DFT results

| formula | symmetry | method | result |
|---|---|---|---|
| Al2AgCu5 | Pbam | DFT (r2SCAN) | minimum Cu–Al interatomic distance 2.54 Å; smallest copper–copper separation d_min 2.55 Å; minimum Cu–Ag interatomic distance 2.64 Å |
| RhCa2Ba2 | C2/m | r2SCAN+rVV10 | minimum Ca–Rh interatomic distance 2.80 Å; minimum Ba–Rh interatomic distance 2.87 Å |